Calculated properties

We ran HSE06 on gold aluminum selenide (AuAlSe2) (I-42d, tetragonal) and found that its ρ is 6.529 g/cm^3, its avg. NN distance rNN is 2.460 Å, its cell length a is 5.894 Å, its lattice parameter c is 11.18 Å and its mean Se-site bond distance (CN = 4) is 2.514 Å.
We ran r²SCAN on intermetallic CaCu4Bi2 (R-3m, rhombohedral) and found that its ρ is 8.663 g/cm^3, its avg. NN distance rNN is 2.674 Å, its cell length a is 4.379 Å, its lattice parameter c is 24.67 Å and its mean Bi-site bond distance (CN = 4) is 2.696 Å.
When BaMg4Ge2Si (P4/mmm, tetragonal) is calculated with SevenNet-l3i5 (machine-learned potential), the B0 is 46 GPa.
When ZrTaZn (Imma) (on the lattice of ZrTaAl) is calculated with HSE06, the N(E) within ~0.2 eV of EF is 0.710 states/eV per atom.
When calcium magnesium sulfide (Ca2MgS3) (Immm, orthorhombic) is calculated with GGA-PBEsol, the ρ is 2.679 g/cm^3, the avg. NN distance rNN is 2.694 Å, the cell length a is 3.868 Å, the unit cell dimension b is 5.538 Å, the lattice parameter c is 11.61 Å and the mean S-site bond distance (CN = 6) is 2.748 Å.
We ran MACE-MPA-0 (machine-learned potential) on potassium gallium aluminum oxide (K2GaAlO4) (P2/m, monoclinic) and found that its lowest zone-center optical phonon frequency (negative if imaginary) is 123.3 cm^-1.
We ran HSE06 on Ag2Ga2SSe3 (C2, monoclinic) ((001) in-plane biaxial strain of +1.6%, no out-of-plane cell relaxation) and found that its calculated smallest valence-to-conduction band gap at the same k-point is 1.495 eV, its strain energy per atom is 4.795 meV atom⁻¹ and its average in-plane stress (σxx + σyy)/2 (tensile > 0) is 1.919 GPa.
When iron rhodium cobalt silicide (FeRhCoSi) (F-43m, cubic) is calculated with HISS, the V/N is 12.3 Å³ per atom.